Computed values

formula; symmetry; system; functional; remark; result
initially bare Mo(100), after adsorbing 20.2 F per nm²; -; removal of one surface atom as MoF3(g), 0.79 nm² cell; rev-vdW-DF2//r2SCAN+rVV10; "not checked against measurements; a rebuilt layer, which a real surface needn't reach; an upper bound; r2SCAN+rVV10's magnetism here may be an artefact"; removal energy (at the easiest site found, with any ligands taken from the surface) 3.31 eV
Y-P co-doped m-Hf₀.₅Zr₀.₅O₂ (P21/c), 9.38 cat% Y and 9.38 cat% P; -; zero stress, one Hf₁₃Zr₁₃Y₃P₃O₆₄ special quasirandom structure (SQS); DFT-PBEsol; "not checked against measurements; a more distorted form of the stress-free monoclinic phase is lower"; mean optical permittivity 4.87
gaseous NbOCl3; -; -; PBE0-D3(BJ); -; "dipole moment 1.05 D; HOMO energy -9.84 eV; calculated HOMO-LUMO gap 6.52 eV; zero-point energy 18.8 kJ/mol; standard entropy at 298 K 355 J/(mol K); harmonic wavenumber of the strongest infrared band 450 cm-1"
non-polar orthorhombic (Pbcn) Hf0.5Zr0.5O2 with Ti on 3.12% of the cation sites; -; stress-free, one quasi-random Zr16Hf15TiO64 cell; DFT-r2SCAN; not checked against measurements; "shortest edge of the pseudocubic cell 4.936 Å; middle edge of the pseudocubic cell 5.217 Å; longest edge of the pseudocubic cell 5.725 Å"
gas-phase reaction Ru(EtCp)2 → Ru(cyclo[C(CH2)CHCHCHCH])(EtCp) + CH3; -; -; a collision-limit estimate on r2SCAN-D4//PBE0-D3(BJ) with Lindemann falloff; not checked against measurements; log10 of an upper bound on the rate constant in s⁻¹ (300 °C, in 100 Pa of N2) -7.5
organosilicate glass (SiCOH) with one methyl group to each Si (modelled as Si22C22O33H66); -; one HCl molecule, at one cell's bottleneck, centred 1.44 Å from the nearest atom of the undisturbed glass, closest contact H to O 1.96 Å; PBE0-D3(BJ) on r2SCAN+rVV10 geometries; "not checked against measurements; the glass is a bond-switching model; a lower path may be missing; the top is approximate, as no saddle converged"; "barrier to permeation (highest point of the easiest path through the glass, relative to the free gas) 0.02 eV; barrier to diffusion (highest point of the easiest path through the glass, relative to the lowest site) 0.51 eV"
free pair of neutral strontium and molybdenum atoms; -; lowest-energy state found, separate α and β spatial orbitals; scalar-relativistic MP2; "less sure, as one determinant describes the pair poorly; unlike r2SCAN's"; net number of unpaired spins (2.4 Å apart) 6
Si₄O₅N₂ glass; -; reaction Si-O + H2O → Si-OH + H-O of one molecule with one Si-O bond, r(Si–O) = 1.67 Å, θ(Si–O–Si) = 91°, one bond selected for low E_product, attacked Si CN = 3 (O) + 1 (N), leaving O CN = 2 (Si); rev-vdW-DF2 on r2SCAN+rVV10 geometries; "not checked against measurements; a learned potential made the glass"; energy of the molecule beside the bond before it reacts (relative to the free gas and the empty glass) -0.56 eV
Cu₂O(100) surface bearing 5.6 bridging OH groups per nm², representing the native oxide of copper; -; "bis(ethylcyclopentadienyl)ruthenium adsorbed on a full inhibitor layer of bis(dimethylamino)dimethylsilane (bound by SiMe2(NMe2)2 + H* → SiC4H12N* + C2H7N; 1.4 per nm²), simulation cell cross-section 1.43 nm²"; r2SCAN+rVV10; not checked against measurements; molecular adsorption energy (negative if bound) -0.86 eV
H transfer to the surface, AlH₃(N(CH₃)₃)* → AlH₂(N(CH₃)₃)* + H*, on Cu(111); -; -; harmonic transition-state theory on rev-vdW-DF2; "this method missed its lab check on barriers; it probably has a faster way to split"; "log10 of the forward rate constant in s⁻¹ (200 °C) 12.6; log10 of the forward rate constant in s⁻¹ (300 °C) 12.7; log10 of the forward rate constant in s⁻¹ (400 °C) 12.8; log10 of the backward rate constant in s⁻¹ (300 °C, per site at unit coverages) 11.6; log10 of the reaction probability per collision from the gas (300 °C) 0.0"
bare TiSi₂ (001) substrate (C54 phase); -; O atom (bonded to C and Al, and to Ti of the surface) of intact adsorbed AlMe2(OiPr), surface coverage 0.64 nm⁻²; r2SCAN ΔSCF on r2SCAN+rVV10 geometries; "its lab check passed, but had no case like this; the thin slab distorts; the surface is metastable, as it has a lower form; a bond of the surface opens"; core-level O 1s binding energy (from the Fermi level, calibrated to one measured line) 531.86 eV
gaseous ZrCl3(OMe); -; name: trichloro(methoxo)zirconium; ωB97M-V//ωB97X-D3(BJ); not checked against measurements; "vertical ionization energy 11.36 eV; adiabatic ionization energy 10.55 eV; vertical electron affinity 0.27 eV; adiabatic electron affinity 1.04 eV; anion vertical detachment energy 1.92 eV"
TaIr; Pmma, No. 51; crystal structure from r²SCAN, cell edges b, c, a in order of increasing length; HSE06 + Boltzmann transport with a constant relaxation time; "the same calculation in r2SCAN missed its lab check on Hall coefficients for a constant mean free path; a component's sign depends on the scattering that is assumed"; "ordinary weak-field Hall coefficient at 295 K (negative if electron-like) (field along a) 0.609 ×10⁻¹⁰ m³/C; ordinary weak-field Hall coefficient at 295 K (negative if electron-like) (field along b) 0.808 ×10⁻¹⁰ m³/C; ordinary weak-field Hall coefficient at 295 K (negative if electron-like) (field along c) 0.866 ×10⁻¹⁰ m³/C; ordinary weak-field Hall coefficient at 295 K (negative if electron-like) (averaged over directions) 0.761 ×10⁻¹⁰ m³/C"
Y substitutional at the Mo site of freestanding single-layer 2H-MoTe₂; -; -; DFT-HSE06; such values missed their lab check; "transition level above valence band (+1/0) -0.15 eV; transition level below conduction band (+1/0) 1.72 eV; transition level relative to the vacuum level (+1/0) -5.37 eV; transition level above valence band (0/-1) 0.75 eV; transition level below conduction band (0/-1) 0.82 eV; transition level relative to the vacuum level (0/-1) -4.47 eV"
amorphous SiC:H with a hydrogen content of 42 at.% (simulation cell Si₄₀C₄₄H₆₀); -; one NO molecule; r2SCAN+rVV10; "not checked against measurements; the glass is a bond-switching model; the search can miss sites where the gas takes an electron or reacts"; "solution energy at the lowest site (from the free gas, negative if bound, median over 5 cells) -0.27 eV; solution energy at the lowest site with zero-point energy (from the free gas, negative if bound, median over 5 cells) -0.23 eV"
ordered Hf₀.₅Zr₀.₅O₂; Pc, No. 7; Fe_Hf, polar orthorhombic phase, Hf and Zr in alternate (001) planes, charge -1, spin 5/2, about C1 symmetry, nucleus: O with 1 Fe at 2.10 Å, 2 Zr at 2.13 to 2.29 Å and 1 Hf at 2.23 Å, 2.1 Å from the atom with the most spin; DD-PBE0 on HSE06 geometries; -; "isotropic ¹⁷O hyperfine coupling a -9.10 MHz; axial ¹⁷O hyperfine coupling b (A∥ = a + 2b) -2.39 MHz; quadrupole coupling eQVzz/h of ¹⁷O 1.13 MHz; net spin on the atom (in its Voronoi cell) 0.085 electrons"
the gas-phase reaction SeH(CF3) → SeH + CF3; -; -; a collision-limit estimate on PBE0-D3(BJ); not checked against measurements; "log10 of an upper bound on the high-pressure rate constant in s⁻¹ (200 °C) -11.0; log10 of an upper bound on the high-pressure rate constant in s⁻¹ (300 °C) -6.1; log10 of an upper bound on the high-pressure rate constant in s⁻¹ (400 °C) -2.6"
Pca2₁ Hf₀.₅Zr₀.₅O₂ with 18.8% Fe on cation sites, compensated by vacancies on 4.69% of O sites; -; zero external stress, single Hf₁₃Zr₁₃Fe₆O₆₁ SQS cell, concerted ferroelectric switching by O migration across the cation layers via Pbcm; r2SCAN+rVV10; an electronic state is unsure; "volume per cation site (at the transition state) 32.23 Å³; calculated band gap (at the transition state) 1.34 eV"
N at the (101̄1)[12̄10] symmetric tilt grain boundary of hcp Ru; -; one solute per 0.66 nm² of boundary area; DFT-r2SCAN; not checked against measurements; free-surface segregation energy from an interstitial site in bulk Ru (negative if bound) (solute at its most stable site on either fracture surface) -2.98 eV
non-crystalline In–Ga–Zn oxide with [In]:[Ga]:[Zn] = 2:1:2; -; "O atom (bonded to 3 In; 3.17 Å from the defect) at an O vacancy (charge 0; the missing O was bonded to 2 In and 2 Zn; nearest metals Zn at 1.8 Å, In at 1.9 Å, Zn at 2.2 Å, In at 2.5 Å and In at 2.9 Å)"; HSE06 on r2SCAN geometries; "such values missed their lab check; a learned potential made the glass; it may ionize in a larger cell"; quadrupole coupling C_Q of ¹⁷O 5.08 MHz
the gas-phase reaction Si(OEt)4 + HF → SiF(OEt)3 + EtOH; -; -; ωB97M-V//PBE0-D3(BJ); "not checked against measurements; the barrier from the reactants' complex may be much higher"; "activation enthalpy at 298 K (one step, from separated reactants) 47.2 kJ/mol; Gibbs energy of activation at 298 K and 1 bar (one step, from separated reactants) 92 kJ/mol; Gibbs energy of activation at 500 K and 1 bar (one step, from separated reactants) 122 kJ/mol; Gibbs energy of activation at 700 K and 1 bar (one step, from separated reactants) 153 kJ/mol"
Si(100)-(2×1):Cl with one Cl on each dimer atom; -; etch step (*Si)2(*SiCl)SiCl + Cl(g) → (*Si)2SiCl2 + *SiCl• (Cl• breaking the Si-Si dimer bond), 1.18 nm^2 surface supercell; HSE06-D3(BJ)//r2SCAN+rVV10 with a CCSD(T) cluster correction; "not checked against measurements; without the halogen atom's spin-orbit coupling"; "adsorption energy before reaction (negative if bound) -0.07 eV; reaction energy (from the separated reactants to the product) -1.40 eV"
monoclinic ZrO₂; P2₁/c, No. 14; Zrᵢ, charge +3, spin 1/2, about C1 symmetry, nucleus: Zr with 7 O at 2.01 to 2.26 Å, 2.96 Å from the atom with the most spin; DFT-HSE06; "hardly checked against measurements for such a metal; much of the isotropic part may be the PAW potential's error; the isotropic part is numerically unsure by about 3 MHz; the orbital term is left out, and may be large; the isotropic part lacks core polarization"; isotropic ⁹¹Zr hyperfine coupling a 4.85 MHz
Pca2₁ Hf₀.₅Zr₀.₅O₂ with 12.5% In on cation sites, compensated by vacancies on 3.12% of O sites; -; fully relaxed (zero stress), one Hf₁₄Zr₁₄In₄O₆₂ SQS realization, single ferroelectric domain, Voigt axes 1 ∥ long lattice vector and 3 ∥ P counted from fluorite; r2SCAN+rVV10; functionals disagree widely; "clamped-ion piezoelectric constant e33 0.50 C/m²; internal-strain part of the piezoelectric constant e33 -0.95 C/m²"